Calculations on NaGaOSe (space group Pmc2<sub>1</sub>, no. 26) with the Bethe-Salpeter equation (on r2SCAN's bands) yield a total oscillator strength of the lowest bright exciton of 1.48 per nm³, a singlet–triplet energy gap ΔE<sub>ST</sub> of 50.9 meV, a first bright exciton's oscillator strength in its most strongly absorbed polarisation of 4.4 per nm³, a S<sub>1</sub> exciton binding energy (BSE) of 0.255 eV, a first bright exciton energy above S<sub>1</sub> of 0.000 meV and an E(first non-dark singlet) − E(S<sub>1</sub>) of 0.000 meV.
With the Bethe-Salpeter equation (on r2SCAN's bands), we obtain for CsBiCdCl6 (space group P312) a total oscillator strength of the lowest bright exciton of 2.88 per nm³, a singlet–triplet energy gap ΔE<sub>ST</sub> of 746.1 meV, a first bright exciton's oscillator strength in its most strongly absorbed polarisation of 4.3 per nm³, a S<sub>1</sub> exciton binding energy (BSE) of 1.454 eV, a first bright exciton energy above S<sub>1</sub> of 0.000 meV and an E(first non-dark singlet) − E(S<sub>1</sub>) of 0.000 meV.
With the Bethe-Salpeter equation (on r2SCAN's bands), we obtain for BaYZn<sub>3</sub>GaO<sub>7</sub> (space group P6<sub>3</sub>mc, no. 186) a total oscillator strength of the lowest bright exciton of 0.75 per nm³, a first bright exciton's oscillator strength in its most strongly absorbed polarisation of 1.1 per nm³, a S<sub>1</sub> exciton binding energy (BSE) of 0.331 eV, a first bright exciton energy above S<sub>1</sub> of 4 meV and an E(first non-dark singlet) − E(S<sub>1</sub>) of 4 meV.
Calculations on cubic elpasolite Cs<sub>2</sub>KInCl<sub>6</sub> with the Bethe-Salpeter equation (on r2SCAN's bands) yield a total oscillator strength of the lowest bright exciton of 1.63 per nm³, a singlet–triplet energy gap ΔE<sub>ST</sub> of 210.4 meV, a first bright exciton's oscillator strength in its most strongly absorbed polarisation of 1.6 per nm³, a S<sub>1</sub> exciton binding energy (BSE) of 1.503 eV, a first bright exciton energy above S<sub>1</sub> of 430 meV and an E(first non-dark singlet) − E(S<sub>1</sub>) of 430 meV.